Calculated properties

Within PBE+D4, GaAl3PAs3 [#38] is found to have an atomic volume of 22.2 Å3/atom.
Ti2V2Mn2FeCo [#99] was studied in r2SCAN, where its electronic density of states near the Fermi level (within about 0.4 eV) equals 0.518 states/eV per atom, its spin polarization near the Fermi level equals 37.53 % and its largest single-site spin moment (m_max) equals 1.169 μ_B.
Within PBE+D3(BJ), a sheet of ordered In0.5Ga0.5Se [#8] (3-layer slab) is found to have an E_vac − E_CBM of 4.43 eV.
half-Heusler MgCuSn was studied in PBEsol, where its electronic density of states near the Fermi level (within about 0.4 eV) equals 0.326 states/eV per atom.